Computed values

compound & symmetry & system & functional & remark & result \\
\hline
CaGaPt & P$\bar{6}$m2 & (11$\bar{2}$0) surface plane, d$_{slab}$ = 6.4 Å & DFT-PBEsol & - & surface energy per unit area 1.21 J m-2 \\
MnPd$_{10}$ & C2/m & (0 0 1) surface plane, d$_{slab}$ = 17.7 Å & DFT-r2SCAN & - & net magnetic moment μ 0.70 Bohr magnetons per atom \\
vacancy-ordered double perovskite rubidium hexaiodotellurate & P4/mnc & neutral I vacancy (V$_{I}$) (3-fold site), 36 atoms per supercell & r²SCAN+D4 & - & total magnetic moment per cell 1 μ_B; highest spin moment of any atom 0.382 μ_B \\
Cu3Au-type InPt$_{3}$ & - & Cu at the In position (Cu$_{In}$), on 1 of 8 sublattice sites & DFT-HSE06 & - & substitution energy 1.85 eV \\
NiPtZn$_{3}$ & C2/c & - & HSE12s+SOC & - & density of electronic states g(E) within roughly 0.2 eV on either side of the Fermi level 0.236 states/eV per atom \\
Au$_{6}$Ba$_{3}$Cd$_{2}$Mg$_{3}$Zn & C2 & - & SG4 & doubtful: it includes the strain energy of another functional's geometry & formation energy -0.48 eV/atom \\
MgS$_{4}$Ta$_{2}$ & Imm2 & neutral S on the Mg site (S$_{Mg}$), 35-atom supercell, referenced to the pure elements & DFT-PBEsol & - & energy of formation 1.89 eV \\
thallium astatide & Fm$\bar{3}$m & (0 0 1) surface plane, d$_{slab}$ = 10.5 Å & DFT-PBEsol & - & ionization energy 4.98 eV \\
Nb6RuAu & Pm-3 & Cu substituting for Ru, 1 in 4 & DFT-r2SCAN & - & substitution energy 1.44 eV \\
AsBa$_{4}$Hg$_{2}$P$_{3}$ & P1 & - & DFT-PBEsol & - & volume 30.2 Å3/atom \\
reidite (zirconium silicate) & I4$_{1}$/a & Li at the Si position (Li$_{Si}$), on 1 of 4 sublattice sites & DFT-r2SCAN & - & total magnetic moment per cell 3 μ_B; highest spin moment of any atom 0.606 μ_B \\
TaSn3S8 & P-3m1 & neutral Sn vacancy (site 2 of 2), 36-atom cell, from the pure elements & r²SCAN+D3(BJ) & - & energy of formation 6.74 eV \\